DFT results

rutile GeO2, defect pair of an As substitutional on Ge and a missing Ge atom, charge -2, spin 1/2, about C1 symmetry, nucleus: As with 6 O at 1.71 to 1.93 Å, part of the defect, 4.41 Å from the atom with the most spin / r2SCAN on HSE06 geometries (remark: the isotropic part lacks core polarization; in a test radical the isotropic part was over 25% off the all-electron value) / isotropic hyperfine coupling to arsenic-75 -1.33 MHz / ⁷⁵As dipolar hyperfine coupling A_dip (A∥ = A_iso + 2A_dip) 0.13 MHz
a-GaZnO (Ga:Zn = 1:5), Zn atom (neighbours O at 1.96, 1.97 and 2.15 Å; H at 1.65 Å; nearest metal Zn at 2.80 Å; 1.65 Å from the defect) at an O vacancy holding one H (charge -1; as H on metal; the missing O was bonded to 4 Zn; nearest metals Zn at 1.6 Å, Zn at 1.8 Å, Zn at 2.1 Å, Zn at 2.3 Å and Zn at 3.1 Å) / r2SCAN ΔSCF (remark: not checked against measurements; a learned potential made the glass; it may ionize in a larger cell; metals trap two of the electrons, and in HSE06 such forms are almost never as stable as charge +1; without the cell's charged background, about 0.2 eV higher per unit of positive charge) / ΔEB(Zn 2p) with respect to the pristine-film Zn average 0.30 eV
α-quartz SiO2 (space group P3_221), defect pair of a C substitutional on Si and interstitial Na, charge 0, spin 1/2, about C1 symmetry, nucleus: Si with 4 O at 1.60 to 1.65 Å, 2.65 Å from the atom with the most spin / DD-PBE0 on HSE06 geometries / spin-up minus spin-down electron count in the atom's Voronoi cell 0.003 electrons
cubic Si (space group Fd-3m), Si-site Ta at a full 60° dislocation, Burgers vector 1/2⟨110⟩, line along ⟨110⟩, glide plane (111), core structure: glide set, with a 5/7 ring and its core atoms paired along the line, one defect per 15.4 Å of line / HSE06 on r2SCAN geometries (remark: the same calculation in r2SCAN missed its lab check) / Eb to the dislocation (Eb > 0 attractive), EF − E_VBM = 0.23 eV 2.05 eV / Eb to the dislocation (Eb > 0 attractive), EF − E_VBM = 0.73 eV 1.72 eV